DFT results

Calculations on MAX-phase Hf$_2$AlC with N12 yield a ΔE$_f$ of -0.76 eV/atom.